Computed values

We ran PBEsol on VTaCN (space group R3m, no. 160) and found that its ΔHf is -0.89 eV/atom.

When Al2ScLaO6 (space group I-42m, no. 121) is calculated with PBEsol, the ΔHf is -3.27 eV/atom.

We ran MS2 on Hf2VSe6 (space group P-3m1) (remark: doubtful: it includes the strain energy of another functional's geometry) and found that its ΔHf is -1.08 eV/atom.

When Nb2Ta8Si5 (space group C2/m, no. 12) is calculated with r2SCAN+rVV10, the ΔHf is -0.01 eV/atom.

When V5SrBa4O14 (space group P-3m1, no. 164) is calculated with PBE+U, the ΔHf is -2.85 eV/atom.

When Al2CuCo (space group P4mm, no. 99) is calculated with MACE-MPA-0 (machine-learned potential), the ΔHf is -0.22 eV/atom.

We ran r2SCAN on VWO4 (space group Cmmm, no. 65) (remark: doubtful: it includes the strain energy of another functional's geometry) and found that its ΔHf is -2.40 eV/atom.

We ran PBEsol on Sr2BiTaO6 (space group Amm2) and found that its ΔHf is -2.46 eV/atom.

We ran PBE on Ta2AlLaO8 (space group P2, no. 3) and found that its ΔHf is -2.97 eV/atom.

When LiH2N (space group Fddd) is calculated with PBE+D3(BJ), the ΔHf is -0.58 eV/atom. As measured, LiH2N (I-4) has a formation enthalpy of -0.4716 eV/atom (298 K).

We ran PBEsol on Suzuki-type MgLi6Cl8 (space group Fm-3m, no. 225) and found that its ΔHf is -1.90 eV/atom.

When SnPbAs2 (space group R3m, no. 160) is calculated with LDA (remark: doubtful: it includes the strain energy of another functional's geometry), the ΔHf is 0.11 eV/atom.

We ran optB86b-vdW on ZnCdO2 (space group P4mm, no. 99) (remark: doubtful: it includes the strain energy of another functional's geometry) and found that its ΔHf is -0.96 eV/atom.

When Mg3SSeTe (space group Imm2, no. 44) is calculated with LAK (remark: doubtful: it includes the strain energy of another functional's geometry), the ΔHf is -1.32 eV/atom.

We ran r2SCAN on Zn4Cd3SnO8 (space group Cm, no. 8) (remark: doubtful: it includes the strain energy of another functional's geometry) and found that its ΔHf is -1.37 eV/atom.

We ran PBEsol on HgCo2Ti (space group Fm-3m, no. 225) and found that its ΔHf is -0.08 eV/atom.

We ran LDA on Cd5S2SeTe2 (space group I-4m2, no. 119) and found that its ΔHf is -0.47 eV/atom.

We ran PET-OMat-S (machine-learned potential) on Al2PAs (space group R3m, no. 160) and found that its ΔHf is -0.55 eV/atom.

We ran PET-OMat-S (machine-learned potential) on Hf5C2N3 (space group I4/mmm, no. 139) and found that its ΔHf is -1.53 eV/atom.

We ran r2SCAN on VHf3Si8 (space group C222, no. 21) and found that its ΔHf is -0.43 eV/atom.

We ran r2SCAN on Ga4CoTh (space group Cmcm, no. 63) and found that its ΔHf is -0.47 eV/atom.

When a free-standing 2D crystal of Ga2Te3 is calculated with PET-OMAD-S (machine-learned potential), the ΔHf is -0.17 eV/atom.

We ran rVV10 on Ga2AsI (space group P3m1) and found that its ΔHf is -0.26 eV/atom.

When δ-VN is calculated with LDA, the ΔHf is -1.42 eV/atom. As measured, it has a formation enthalpy of -217.1 kJ/mol (cubic, 298 K).

When Al2Sn2AgNi (space group P-6m2, no. 187) is calculated with r2SCAN (remark: doubtful: it includes the strain energy of another functional's geometry), the ΔHf is 0.16 eV/atom.

When PbTaS2 (space group P6_3/mmc, no. 194) is calculated with PBEsol, the ΔHf is -0.94 eV/atom.

When Au4InGa (space group C2) is calculated with LDA (remark: doubtful: it includes the strain energy of another functional's geometry), the ΔHf is -0.14 eV/atom.

We ran PET-OMAD-S (machine-learned potential) on NaI (space group I4_1/amd, no. 141) (remark: doubtful: it includes the strain energy of another functional's geometry) and found that its ΔHf is -1.25 eV/atom. When NaI (Fm-3m) is measured, the formation enthalpy is -288 kJ/mol (298 K).

When NiPdPtFe (space group R3m, no. 160) is calculated with PET-OMat-S (machine-learned potential), the ΔHf is -0.04 eV/atom.

When Fe3TiB4 (space group Pm, no. 6) is calculated with MACE-MPA-0 (machine-learned potential), the ΔHf is -0.49 eV/atom.

When Zn5S4Se (space group R3m, no. 160) is calculated with r2SCAN (remark: doubtful: it includes the strain energy of another functional's geometry), the ΔHf is -0.94 eV/atom.

We ran LDA on CuHgO2 (space group P3m1) and found that its ΔHf is -0.44 eV/atom.